DFT results

HSE06 on r²SCAN+rVV10 geometries predicts that a two-quintuple-layer α-In<sub>2</sub>Se<sub>3</sub> slab with stacking sequence AbBcA-BaCcB and both tetrahedral sides turned away from the van der Waals gap (under a vertical pressure of 1 GPa, sites lettered from the bottom, anions in capitals) (remark: not checked against measurements; a layer's own planes slip at some shifts, so it may keep its form only by symmetry) has a valence band maximum with respect to the top-side vacuum level, at 0.38 of the Γ→K distance of -5.443 eV, a wavefunction weight on layer 1 from the bottom at the valence band edge E<sub>v</sub> of 51 %, a wavefunction weight on layer 2 from the bottom at the valence band edge E<sub>v</sub> of 49 %, a conduction band minimum at Γ relative to the top vacuum level of -4.122 eV, a proportion of the conduction-band-edge state localised in layer 1 from the bottom of 49 % and a proportion of the conduction-band-edge state localised in layer 2 from the bottom of 51 %.

optB86b-vdW gives a 5-layer stack of WSe2 in AbA CaC AbA BcB CaC stacking (sites lettered from the bottom, anions in capitals) (remark: not checked against measurements) a VBM relative to the vacuum level above of -5.128 eV and a CBM energy referenced to the top-surface vacuum level of -4.066 eV.

LDA predicts that 2L H-MoTe<sub>2</sub> (parallel, AbA BcB) (under a vertical pressure of 4 GPa, sites lettered from the bottom, anions in capitals) (remark: not checked against measurements) has a VBM relative to the vacuum level above of -4.666 eV and a CBM energy referenced to the top-surface vacuum level of -4.156 eV.

rev-vdW-DF2 with spin-orbit coupling predicts that AbA-BcB-AbA-BcB-AbA-BcB-stacked 6-layer MoSe<sub>2</sub> (sites lettered from the bottom, anions in capitals) (remark: not checked against measurements) has an energy of the valence band top at the Gamma point measured from the vacuum level above of -5.223 eV, a wavefunction weight on layer 1 from the bottom at the valence band edge E<sub>v</sub> of 4 %, a wavefunction weight on layer 2 from the bottom at the valence band edge E<sub>v</sub> of 19 %, a wavefunction weight on layer 3 from the bottom at the valence band edge E<sub>v</sub> of 28 %, a wavefunction weight on layer 4 from the bottom at the valence band edge E<sub>v</sub> of 31 % and a wavefunction weight on layer 5 from the bottom at the valence band edge E<sub>v</sub> of 15 %.

optB86b-vdW gives PtSe<sub>2</sub> on SnS<sub>2</sub> (antiparallel heterobilayer, AbC AcB stacking) (sites lettered from the bottom, anions in capitals, strained to a common lattice) (remark: not checked against measurements) a VBM relative to the vacuum level above of -5.782 eV and a CBM energy referenced to the top-surface vacuum level of -5.292 eV.

rev-vdW-DF2 predicts that two-layer SnSe<sub>2</sub> in parallel orientation (bottom layer AbC, top layer BcA) (sites lettered from the bottom, anions in capitals) (remark: not checked against measurements) has a VBM relative to the vacuum level above of -6.116 eV and a CBM energy referenced to the top-surface vacuum level of -5.718 eV.

HSE06 on r²SCAN+rVV10 geometries predicts that a bilayer of H-WSTe (Te-W-S from the bottom) on WSe2 in AbA BcB stacking (sites lettered from the bottom, anions in capitals, strained to a common lattice) (remark: not checked against measurements) has an energy of the valence band top at the Gamma point measured from the vacuum level above of -6.170 eV, a wavefunction weight on layer 1 from the bottom at the valence band edge E<sub>v</sub> of 2 %, a wavefunction weight on layer 2 from the bottom at the valence band edge E<sub>v</sub> of 98 %, a vacuum-aligned CBM at K (top-side vacuum reference) of -5.061 eV, a proportion of the conduction-band-edge state localised in layer 1 from the bottom of 100 % and a proportion of the conduction-band-edge state localised in layer 2 from the bottom of 0.00 %.

optB86b-vdW gives a parallel bilayer of GaS in AbbA BccB stacking (sites lettered from the bottom, anions in capitals) (remark: not checked against measurements) a VBM relative to the vacuum level above of -6.120 eV and a CBM energy referenced to the top-surface vacuum level of -4.021 eV.

rev-vdW-DF2 gives the BN/In<sub>2</sub>Te<sub>3</sub> heterobilayer with polar α-In<sub>2</sub>Se<sub>3</sub>-type In<sub>2</sub>Te<sub>3</sub> (√3×√3 on 1×1 cells, rotated by 30°, the polar layer strained to fit, the polar layer's dipole towards BN, which lies on its fourfold side) (remark: not checked against measurements) a VBM relative to the vacuum level above of -4.599 eV and a CBM energy referenced to the top-surface vacuum level of -3.989 eV.

optB86b-vdW predicts that a bilayer of WSSe (S-W-Se from the bottom) in AbA CbC stacking (sites lettered from the bottom, anions in capitals) (remark: not checked against measurements) has a VBM relative to the vacuum level above of -4.569 eV and a CBM energy referenced to the top-surface vacuum level of -3.475 eV.

HSE06 on r²SCAN+rVV10 geometries predicts that an antiparallel bilayer of SnS2 on H-MoTe2 in AbA CbA stacking (sites lettered from the bottom, anions in capitals, strained to a common lattice) (remark: not checked against measurements) has a VBM energy at K with the top-side vacuum level set to zero of -5.319 eV, a wavefunction weight on layer 1 from the bottom at the valence band edge E<sub>v</sub> of 100 %, a wavefunction weight on layer 2 from the bottom at the valence band edge E<sub>v</sub> of 0.00 %, an E<sub>CBM</sub>(M) − E<sub>vac</sub> (top side) of -4.817 eV, a proportion of the conduction-band-edge state localised in layer 1 from the bottom of 6 % and a proportion of the conduction-band-edge state localised in layer 2 from the bottom of 94 %.

r²SCAN+rVV10 predicts that two-layer PtSe<sub>2</sub> in parallel orientation (bottom layer AbC, top layer BcA) (sites lettered from the bottom, anions in capitals) (remark: not checked against measurements) has a valence band maximum with respect to the top-side vacuum level, at 0.24 of the Γ→K distance of -5.555 eV, a wavefunction weight on layer 1 from the bottom at the valence band edge E<sub>v</sub> of 50 %, a wavefunction weight on layer 2 from the bottom at the valence band edge E<sub>v</sub> of 50 %, a conduction band minimum at 0.72 of the way along Γ–K relative to the top vacuum level of -4.583 eV, a proportion of the conduction-band-edge state localised in layer 1 from the bottom of 50 % and a proportion of the conduction-band-edge state localised in layer 2 from the bottom of 50 %.

r²SCAN+rVV10 predicts that an NbOI2-type monolayer of NbOI2 (at +2% biaxial strain, relaxed from a polar start) (remark: not checked against measurements) has a valence band maximum relative to the vacuum above (at X) of -5.515 eV and a vacuum-aligned CBM at Y (top-side vacuum reference) of -4.262 eV.

HSE06 on r²SCAN+rVV10 geometries gives a stack of α-In2Se3-type In2S3 (fourfold side down), α-In2Se3-type In2S3 (fourfold side up) and α-In2Se3-type In2S3 (fourfold side down) (bottom to top) in AbBcA BaCcB CaAbC stacking (sites lettered from the bottom, anions in capitals) (remark: not checked against measurements) a valence band maximum with respect to the top-side vacuum level, at 0.39 of the Γ→K distance of -7.668 eV, a wavefunction weight on layer 1 from the bottom at the valence band edge E<sub>v</sub> of 50 %, a wavefunction weight on layer 2 from the bottom at the valence band edge E<sub>v</sub> of 50 %, a wavefunction weight on layer 3 from the bottom at the valence band edge E<sub>v</sub> of 0.00 %, a conduction band minimum at Γ relative to the top vacuum level of -5.893 eV and a proportion of the conduction-band-edge state localised in layer 1 from the bottom of 9 %.

HSE06 on r²SCAN+rVV10 geometries gives two-layer SnS<sub>2</sub> in parallel orientation (bottom layer AbC, top layer BcA) (sites lettered from the bottom, anions in capitals) (remark: not checked against measurements) a valence band edge position E<sub>V</sub> relative to E<sub>vac</sub> above the slab (at 0.32 of the path from Γ to M) of -7.377 eV, a wavefunction weight on layer 1 from the bottom at the valence band edge E<sub>v</sub> of 50 %, a wavefunction weight on layer 2 from the bottom at the valence band edge E<sub>v</sub> of 50 %, an E<sub>CBM</sub>(M) − E<sub>vac</sub> (top side) of -5.131 eV, a proportion of the conduction-band-edge state localised in layer 1 from the bottom of 50 % and a proportion of the conduction-band-edge state localised in layer 2 from the bottom of 50 %.

rev-vdW-DF2 gives a 6-layer MoS<sub>2</sub> nanosheet in an AbA-BcB-CaC-AbA-BcB-CaC arrangement (sites lettered from the bottom, anions in capitals) (remark: not checked against measurements) a VBM relative to the vacuum level above of -5.621 eV and a CBM energy referenced to the top-surface vacuum level of -4.792 eV.